- Nb2O5 in C2/m, uniaxial ε_[100] = +1.6%, ε_⊥ = 0: r²SCAN energy difference ΔE with respect to the unstrained lattice 2.173 meV per atom, stress along the uniaxial loading direction (positive for tension) 2.478 GPa
- GeS in Pmn21: AFQMC cohesion energy 3.647 eV/atom [experimental value: GeS (Pnma): cohesive energy = 715 kJ/mol (heats of formation)]
- Cd4HgS4Te in Imm2, -2% biaxial strain in the (001) plane: HSE lowest zone-center optical phonon frequency (negative if imaginary) 28.40 cm^-1
- MgGeN2 in R3m, ε_[0001] = +1%, uniaxial: r²SCAN lowest zone-center optical phonon frequency (negative if imaginary) 162.4 cm^-1, Tr(κ_L)/3 at 300 K 53.40 W m-1 K-1, κ_ph(300 K) perpendicular to the c axis 61.09 W m-1 K-1, lattice thermal conductivity κ_L along c at 300 K 38.03 W m-1 K-1, direction-averaged lattice contribution to the thermal conductivity at 300 K with every element isotopically pure 60.59 W m-1 K-1